{"formula": "orthorhombic CrI2", "case": "2D sheet, 2 layers", "xc": "r²SCAN+rVV10", "max. atomic spin moment ms [μB]": 3.837}
{"formula": "Al4 Mo1 Ti1", "sg": "#12", "xc": "DFT (PBEsol)", "volume per atom [Å³/atom]": 15}